We ran r2SCAN on HSE06 geometries on a defect pair of substitutional Sc on the Hf site and substitutional W on the Hf site in monoclinic HfO2 (charge +2, spin 1/2, about C1 symmetry, nucleus: Hf with 7 O at 2.04 to 2.25 Å, 2.25 Å from the atom with the most spin) and found that its integrated spin magnetization in the atom's Voronoi volume is -0.012 electrons.
When a defect pair of substitutional Cl on the C site and a F interstitial in 4H-SiC (4H polytype, charge -1, spin 1/2, on the hexagonal site of C, about C1 symmetry, nucleus: Cl with 3 Si at 2.03 to 2.53 Å and 1 F at 2.20 Å, part of the defect, 2.53 Å from the atom with the most spin) is calculated with DD-PBE0 on HSE06 geometries, the integrated spin magnetization in the atom's Voronoi volume is 0.024 electrons.
We ran PBEsol on HSE06 geometries on a Cu interstitial in diamond cubic Si (charge 0, spin 1/2, about Td symmetry, nucleus: Si with 4 Si at 2.35 to 2.36 Å, 4.78 Å from the atom with the most spin, mean of 4 alike) (remark: probably depends on the cell's size) and found that its integrated spin magnetization in the atom's Voronoi volume is 0.025 electrons.
We ran r2SCAN on HSE06 geometries on a defect pair of substitutional C on the O site and substitutional W on the Hf site in HfZrO4 in Pc (polar orthorhombic phase, Hf and Zr in alternate (001) planes, charge -1, spin 1/2, on the O site with 1 Hf and 2 Zr at a mean 2.11 Å, about C1 symmetry, nucleus: W with 1 C at 1.79 Å and 5 O at 2.02 to 2.35 Å, part of the defect and with the most spin) and found that its integrated spin magnetization in the atom's Voronoi volume is 0.793 electrons.